Calculated properties

Calculations on the neutral Fe vacancy (V(Fe)) in barium titanium iron oxide Ba₃TiFe₂O₉ (P3̄m1, No. 164) (cell size N_atoms = 30) with PBEsol+SOC yield a M_tot per cell of 9.928 Bohr magnetons, a largest single-site spin moment (m_max) of 2.225 Bohr magnetons and a largest absolute orbital contribution to an atom's magnetic moment of 0.005 Bohr magnetons.

Calculations on a neutral Nb vacancy (site 2 of 3) in TaNb3V2C3 (P3m1) (36-atom cell, from the pure elements) with r²SCAN yield a ΔEf of 4.6 eV.

With r²SCAN+SOC, we obtain for the hafnium tantalum silicide Hf₂Ta₃Si₄ (P2₁/c, No. 14) (remark: doubtful: it includes the strain energy of another functional's geometry) a formation enthalpy of -0.8 eV per atom.

With SG4, we obtain for the Mg-Pt-In compound Mg₆PtIn₂ (P31m, No. 157) an average DOS within approximately ±0.4 eV of the Fermi level of 0.365 states/eV per atom.

With r²SCAN+rVV10, we obtain for Au replacing Pt (Au(Pt)) in Zr-Pt-Al-Bi compound Zr₂Pt₂AlBi (Fdd2, No. 43) (substitution level 1/8) an energy of substitution of 2.2 eV.

Calculations on the (0001) facet of Ca-Pd-Au compound Ca₄Pd₂Au (R3̄m, No. 166) (thickness t = 8.1 Å) with HSE06 yield a calculated bandgap energy of 0.0 eV.

Calculations on the niobium iridium palladium silicide Nb₂IrPdSi₂ (Pmc2₁, No. 26) with PBEsol yield a frequency of the lowest Γ-point optical mode (negative values denote imaginary frequencies) of 102.3 cm-1.

Calculations on a (110)-oriented zinc polonide surface (F4̄3m, No. 216) (thickness t = 6.7 Å) with HISS yield a calculated bandgap energy of 2.0 eV.

With HSE06, we obtain for Co replacing Cu (Co(Cu)) in Sr-Ni-Cu compound Sr₃Ni₄Cu₄ (I4̄2m, No. 121) (substitution level 1/12) an average DOS within approximately ±0.4 eV of the Fermi level of 0.243 states/eV per atom, a spin polarization ratio near the Fermi energy of -13.45 %, a M_tot per cell of 2.153 Bohr magnetons and a largest single-site spin moment (m_max) of 1.937 Bohr magnetons.

Calculations on a neutral interstitial O atom (Oᵢ) in Pt-Au compound Pt₈Au (I4/mmm, No. 139) (cell size N_atoms = 27) with PBEsol yield an average DOS within approximately ±0.4 eV of the Fermi level of 1.319 states/eV per atom.

With PBEsol, we obtain for In replacing Cu (In(Cu)) (site 3 of 3) in η2-AlCu (C2/m, No. 12) (substitution level 1/15) an energy of substitution of 2.2 eV.

With r²SCAN, we obtain for the magnesium scandium nitride MgSc₅N₆ (C2/m, No. 12) a formation enthalpy of -1.9 eV per atom.

Calculations on Ba replacing Cs (Ba(Cs)) in cesium diuranate (C2/m, No. 12) (x_Ba = 16.7%) with PBEsol (remark: doubtful: the moment doesn't fit the electron count, so bands are partly filled on this k-mesh) yield a M_tot per cell of 0.668 Bohr magnetons and a largest single-site spin moment (m_max) of 0.132 Bohr magnetons.

Calculations on the (111) surface of Ti3Ga (Pm-3m) (9.2 Å film) with HSE06 yield a calculated bandgap energy of 0.0 eV.

With vdW-DF3-opt1, we obtain for the (112̄0) facet of Y-Sc-Pd-Ga compound YScPd₂Ga₂ (P3̄m1, No. 164) (thickness t = 6.6 Å) a work function φ of 4.1 eV.

With r²SCAN, we obtain for the (010) facet of barium thorium copper selenide Ba₂ThCu₂Se₅ (C2/m, No. 12) (thickness t = 4.2 Å) an E_surf of 0.5 J/m2.